Hg2Te3Zn [Imm2], (010)-oriented surface, thickness t = 13.3 Å by LDA -> ionization potential (IP) 5.04 eV
MoTi [Cmmm], (100)-oriented surface, thickness t = 6.4 Å by EAM (force field) -> surface energy 2.02 J/m²
B2CoNi [Pmn21], (100)-oriented surface, thickness t = 7.4 Å by LDA -> work function Φ 5.49 eV
infinite-layer CaCuO2, Y incorporated on the Ca sublattice (Y(Ca)), 1 out of 8 by PBE -> DOS within ~0.4 eV of EF 0.173 states/eV per atom
In6SSe4Te [Cm], nanosheet, thickness of 2 layers by LDA -> conduction-band effective mass 0.15 m₀
ordered In0.5Ga0.5N [Cm] by PBEsol -> ΔHf -0.24 eV per atom
lanthanum zirconium oxide pyrochlore by PBE -> conduction-band effective mass 1.03 m₀
TiW7 [Cmmm], Ta incorporated on the W sublattice (Ta(W)) (site 1 of 4), dopant: Ta, 14.3% by r2SCAN -> lattice parameter along the a axis 3.182 Å, b lattice parameter 4.508 Å, c 18.01 Å, average bond length at the dopant site (8 nearest neighbors) 2.783 Å, ΔV/V (per-atom volumes) 1.425 %